{"formula": "Gd3Pd2", "sg": "Pbam", "xc": "r2SCAN", "elongation of the Wulff shape": 1.01, "Wulff shape flatness": 1.03, "weighted surface energy γ̄ (Wulff shape) [J/m2]": 1.07, "energy of formation of a 5 nm nanocrystal [eV/atom]": -0.454, "ECS sphericity": 0.96}
{"formula": "CaHf(BO3)2 (01-12)", "sg": "#148", "xc": "LDA", "IP [eV]": 7.79}
{"formula": "YCu2P2", "sg": "#164", "xc": "r2SCAN", "shear modulus G [GPa]": 47, "elastic modulus (E) [GPa]": 123}
{"formula": "Zr27Ti26C54As", "sg": "#2", "xc": "r2SCAN", "calculated bandgap [eV]": 0.00}
{"formula": "arsenopyrite-type FeAsTe", "case": "start: r²SCAN", "xc": "G0W0@r2SCAN", "minimum direct gap from r²SCAN-based G₀W₀ [eV]": 1.04, "smallest vertical gap minus band gap by single-shot GW on r2SCAN orbitals [eV]": 0.05}
{"formula": "SnVO4 (021)", "sg": "#65", "xc": "r2SCAN", "surface formation energy [J/m2]": 0.75}
{"formula": "Fe2MnSi", "sg": "#225", "xc": "r2SCAN", "ΔEf [eV/atom]": -0.18}
{"formula": "Mn3Pt12In", "sg": "#229", "xc": "r2SCAN", "ΔEf [eV/atom]": -0.49}
{"formula": "KCu3Te2", "sg": "#12", "xc": "HSE06", "calculated smallest direct band-gap energy Eg,dir [eV]": 1.14}
{"formula": "HgZn2Te3", "sg": "#9", "xc": "HSE06", "magnetic moment per atom [μB/atom]": 0.00}
{"formula": "Y27AsN26", "sg": "#225", "xc": "r2SCANh", "magnetic moment per atom [μB/atom]": 0.00}
{"formula": "Te2SO7", "sg": "#31", "xc": "r2SCAN+D3", "exfoliation energy normalised by in-plane area [meV Å⁻²]": 45.0}
{"formula": "Cu2InGaS4", "sg": "#82", "xc": "the study of doping limits (r2SCAN, against HSE06's band edges)", "p-type Fermi-level pinning energy above the valence-band maximum [eV]": -0.18, "depth of the n-type pinning level below the bottom of the conduction band [eV]": 0.20}
{"formula": "Sr2Ni", "sg": "#62", "xc": "r2SCAN", "V/N [A^3/atom]": 37.3}
{"formula": "ZnGa2SnN4", "sg": "#121", "xc": "HSE06", "calculated bandgap [eV]": 1.90}
{"formula": "cubic perovskite lanthanum titanium trioxide", "xc": "r2SCAN+rVV10", "magnetic moment per atom [μB/atom]": 0.00, "lab value": "LaTiO3 (phase not stated): saturation moment per atom = 0.0014 μB (4.2 K, weak ferromagnet)"}
{"formula": "Ti10O13 (010)", "sg": "#12", "xc": "PBEsol", "surface formation energy [J/m2]": 1.03}
{"formula": "NiPdTe", "sg": "Pnma", "xc": "r2SCAN", "ΔEf [eV/atom]": -0.24}
{"formula": "zircon-type ScPO4", "sg": "I41/amd", "xc": "r2SCAN", "bulk modulus B [GPa]": 171}
{"formula": "Ag7ZnCr8Hf8S32", "sg": "Fmm2", "case": "(101) surface", "xc": "r2SCAN", "surface formation energy [J/m2]": 0.63}
{"formula": "melilite-type Ba2FeGe2O7", "xc": "r2SCAN", "crystal density [g/cm3]": 4.92, "decomposition energy ΔEd (compound minus competing phases) [meV/atom]": 16, "atomisation energy per atom [eV/atom]": 5.34}
{"formula": "Lu16MgO24", "sg": "#146", "case": "no spin", "xc": "r2SCAN", "calculated bandgap [eV]": 0.80}
{"formula": "Ba3LaS4 (111)", "sg": "#13", "xc": "r2SCAN+rVV10", "surface formation energy [J/m2]": 0.71}
{"formula": "PrTaO4", "sg": "P21/c", "case": "(100) surface", "xc": "r2SCAN", "Ead (intact H2, r2SCAN) [eV]": -0.12}